Crystal & Symmetry & System & Method & Remark & D(E) averaged from about 0.4 eV below to about 0.4 eV above E$_{F}$ [states/eV per atom] \\
\hline
BaSbAs$_{2}$ & C2/m, #12 & - & HSEsol & - & 0.050 \\
NaPdTl2F6 & I4/mmm & Ge substituting for Tl, 1 in 6 & DFT-r2SCAN & doubtful: the average over energy may be far from the value at the Fermi level itself, and can even change the other way & 0.215 \\